Q: What does DFT-PBEsol give for 39R-SiC [R3m] (+2.25% uniaxial strain along [0001], other dimensions held)?
A: The conduction-band effective mass is 0.49 m_e.
In experiments on unstrained SiC (alpha, wurtzite, P63mc), the electron mass is 0.6 m_e (300 K).

Task: estimate the DFT-PBE result for Cd2BaP2 [No. 164] (biaxially strained by +1.6% in the (0001) plane) (remark: doubtful).
Answer: conduction-band effective mass 0.14 m_e

Task: estimate the rSCAN result for ordered Hf0.75Zr0.25O2 [No. 25] (biaxially strained by +1.6% in the (100) plane).
Answer: conduction-band effective mass 1.29 m_e

Task: estimate the rVV10 result for ordered GeS0.5Se0.5 [No. 31] (remark: doubtful).
Answer: conduction-band effective mass 0.33 m_e

Q: What does DFT-PBE give for Cd5MgS6 [No. 8]?
A: The conduction-band effective mass is 0.15 m_e.

Q: What does DFT (LDA) give for TiSiC2 [No. 156]?
A: The conduction-band effective mass is 0.86 m_e.

Q: What does DFT-PBE give for LiCsH4SO5 [No. 8] (biaxially strained by +3% in the (001) plane)?
A: The conduction-band effective mass is 0.98 m_e.

Task: estimate the DFT-PBE result for HfTi3O8 [P2/m] (-1.5% biaxial strain in the (001) plane, other dimensions held) (remark: doubtful).
Answer: conduction-band effective mass 0.87 m_e